According to MACE-MPA-0 (machine-learned potential), Mo₂WRh₅ (Amm2) has an enthalpy of formation of -0.21 eV/atom.

At the PET-OMat-S (machine-learned potential) level, BaPt₄Au (P6̄m2) shows an enthalpy of formation of -0.50 eV/atom.

At the SevenNet-l3i5 (machine-learned potential) level, ordered Mg₀.₂₅Zn₀.₇₅Te₀.₂₅S₀.₅Se₀.₂₅ (Amm2) shows an enthalpy of formation of -0.77 eV/atom.

According to DFT-PBEsol, Cs₄BeP₂ (R3̄m) has an enthalpy of formation of -0.38 eV/atom.

At the DFT-HSE06 level, BaSrLaHfO₆ (Cm) shows an enthalpy of formation of -2.95 eV/atom.

According to DFT-r2SCAN, InAl4PSb4 (I-4) has an enthalpy of formation of -0.33 eV/atom.

At the SCAN+rVV10 level, In6P5As (P-4m2) shows an enthalpy of formation of -0.31 eV/atom.

At the MACE-MPA-0+D3(BJ) (machine-learned potential) level, MgAlGaO₄ (Cmc2₁) shows an enthalpy of formation of -2.71 eV/atom.

According to MACE-MPA-0 (machine-learned potential), Ag₃Si (P6₃/mmc) has an enthalpy of formation of 0.17 eV/atom.

According to PET-MAD-S 1.6 (machine-learned potential), Pb₃SnS₂Se₂ (Cmmm) has an enthalpy of formation of -0.62 eV/atom.

At the vdW-DF-cx level, InAl₅P₃Bi₃ (P3m1) shows an enthalpy of formation of -0.09 eV/atom.

At the r²SCAN+SOC level, Ca3Sn (Pm-3m) shows an enthalpy of formation of -0.52 eV/atom.

At the DFT-r2SCAN level, TiRu₂AgAl₂ (Cmmm) shows an enthalpy of formation of -0.52 eV/atom.

According to DFT-PBEsol, NaAgLiRhH6 (F-43m) has an enthalpy of formation of -0.22 eV/atom.

At the DFT-r2SCAN level, LiS₈ (C2) shows an enthalpy of formation of -0.14 eV/atom.

At the PET-OMAD-S (machine-learned potential) level, SnSi₅ (Cmc2₁) shows an enthalpy of formation of 0.17 eV/atom.